First-principles data

With HSEsol, we obtain for Cd substituting for Mn in VCr2Mn (space group I4/mmm) (1 in 8) an electronic density of states near the Fermi level (within about 0.4 eV) of 0.392 states/eV per atom. Calculations on the point defect Mo(Cd) in chalcopyrite CdSiP₂ (substituted fraction x = 1/10) with optB88-vdW yield a theoretical largest spacing between adjacent energy levels near the Fermi level of 0.616 eV and a theoretical HOMO-LUMO energy gap ΔE_HL of 0.616 eV. When undoped CdSiP2 (I-42d) is measured, the band gap is 2.2 eV. Calculations on K5CoPoO2 (space group P4/mmm) with EV93 yield a highest spin moment of any atom of 1.797 μB. With AM05, we obtain for ordered W₀.₈₇₅Mo₀.₁₂₅ (space group R-3m, rhombohedral) an electronic density of states near the Fermi level (within about 0.4 eV) of 0.554 states/eV per atom.